{"formula": "β-Si3N4(0001) with 6.0 F and 6.0 NH per nm²", "case": "ligand transfer F* + BCl3 → Cl* + BFCl2, which hands Cl to a top Si atom (originally bonded to 3 N and 1 F), 1.50 nm² cell", "xc": "RPBE//r2SCAN+rVV10", "remark": "not checked against measurements", "energy of adsorption before the reaction step (negative if bound) [eV]": 0.21, "reaction energy from the separated reactants to the separated products [eV]": 0.16, "reaction energy to the adsorbed products, referenced to the separated reactants, excluding desorption [eV]": 0.42, "reaction energy of the product desorption step [eV]": -0.26}
{"formula": "clean Ge(001)-2×1 at an in-plane strain of +1.5%", "case": "reaction SiH3CH3(g) → SiH2CH3* + H* (dissociative adsorption) at the two atoms of one dimer (bare Ge and bare Ge), 2.64 nm² cell", "xc": "RPBE//r2SCAN+rVV10", "remark": "not checked against measurements", "energy of adsorption before reaction, with negative values for bound states [eV]": 0.25, "energy change on going from the separated reactants to the product [eV]": -0.81}